Calculated properties

an isolated pair of neutral Cr and Lu atoms, lowest electronic state found, head-on collision, by centre-of-mass energy
functional: scalar-relativistic CCSD(T)
remark: not checked against measurements; less sure, as one determinant describes the pair poorly
minimum interatomic separation R_min in a collision at 1 eV: 1.948 Å
minimum interatomic separation R_min in a collision at 3 eV: 1.732 Å
minimum interatomic separation R_min in a collision at 10 eV: 1.506 Å

As dangling-bond centre with one As, one Ga and one In neighbour near the interface of Al2O3 and As-terminated In0.5Ga0.5As(001), 1.4 Å into the In0.5Ga0.5As from interface 2, the lower As-terminated (001) face of In0.5Ga0.5As against Al2O3, total charge 0, reaction: among the atoms of As• + H2O, a step that breaks O-H and forms As-H
functional: LC-ωPBE
remark: one path at one site in one model; the reactants have a lower arrangement; not checked against measurements
energy of the initial state with respect to the neutral dangling bond plus free H2O: -0.84 eV

IrAl (Pm-3m), free-standing 0.96 nm diameter [100] nanowire, 16 atoms per repeat, as Al8Ir8
functional: RPBE on rescaled r²SCAN geometries
g(E_F), electronic density of states per atom at the Fermi level: 0.428 states/(eV atom)

zinc-blende gallium(III) antimonide, silicon incorporated on the gallium sublattice, charge state +1
functional: HSE06
Si-Sb bond length (4 nearest Sb atoms): 2.61 Å
Si–Sb stretching force constant for the 4 nearest Sb neighbors: 5.7 eV/Å²